Calculated properties

SevenNet-l3i5 (machine-learned potential) gives TiWGe2Si2 in F222 a modulus of rigidity (Hill average) of 67.90 GPa and a modulus of elasticity (Hill average) of 177.8 GPa.
RPBE predicts that a (11-20)-oriented ordered Cd0.5Hg0.5Se0.5Te0.5 surface in R3m (slab thickness = 4.5 Å) (remark: doubtful: it includes the strain energy of another functional's geometry) has a surface energy γ of 0.07 J m-2.
r²SCAN+D3(BJ) predicts that an atomically thin sheet of beta-gallium selenide in P63/mmc (3L) has a cleavage energy of 0.26 J m-2.
SevenNet-0 (machine-learned potential) predicts that V_C (q = 0) in HfZrCN in P3m1 (36-atom cell, chemical potentials of the pure elements) has a formation energy E_f of 1.64 eV.